{"formula": "Cu1 In2 P1 Se2", "sg": "I4̄m2", "xc": "r2SCAN+rVV10", "modulus of rigidity [GPa]": 26, "Young's modulus E [GPa]": 69}
{"formula": "Au2 In2 Sr1", "sg": "Pnma", "case": "(012) facet", "xc": "DFT-r2SCAN", "E_vac − EF [eV]": 3.46}
{"formula": "Ti2Pt", "sg": "I4/mmm", "case": "(110) surface", "xc": "RPBE", "H adsorption energy (RPBE) [eV]": -0.72, "S adsorption energy (RPBE) [eV]": -2.88, "RPBE adsorption energy difference E_ads(H) − E_ads(S) [eV]": 2.16}
{"formula": "LaRhGe", "sg": "P4/nmm", "case": "(001) surface", "xc": "DFT-r2SCAN", "specific surface energy [J m⁻²]": 0.42}
{"formula": "Ba2 Ni2 Zn1", "sg": "R3̄m", "xc": "DFT-r2SCAN", "D_calc [g/cm3]": 5.25, "energy above the convex hull of competing phases [meV per atom]": 1, "cohesive energy Ec [eV/atom]": 3.07, "total density of states (TDOS) at EF [per eV per atom]": 0.86}
{"formula": "Mo1 P8 S16 Se7 Zn8", "sg": "Cm", "xc": "r2SCAN+D4", "magnetic moment per atom [Bohr magnetons per atom]": 0.00}
{"formula": "La2 N1", "sg": "R3̄m", "xc": "optB86b-vdW", "remark": "the magnetic order is undecided", "maximum magnetic moment on an individual atom [μB]": 0.03, "magnetisation μ0M [T]": 0.04, "absolute DOS spin polarization at EF [%]": 6}
{"formula": "Er1 Si1", "sg": "Pnma", "case": "(110) facet", "xc": "DFT-r2SCAN", "E_vac − EF [eV]": 3.42}